{"compound": "rhombohedral PdAlO2", "space_group": "R-3m", "method": "r²SCAN, for the best-conducting or the mean polarisation", "photon energy at which transitions between bands give an ε2 of 1 for the best-conducting or the mean polarisation [eV]": 0.54, "energy of the lowest plasmon for the best-conducting or the mean polarisation [eV]": 3.23}